Calculated properties

WRu4Al3 (Pmmm, #47) by SevenNet-0 (machine-learned potential) (remark: without LO-TO splitting) -> highest zone-center phonon 332 cm-1
Sr2As2O2Te3 (C2/m, #12) by r2SCAN (remark: without LO-TO splitting) -> highest zone-center phonon 656 cm-1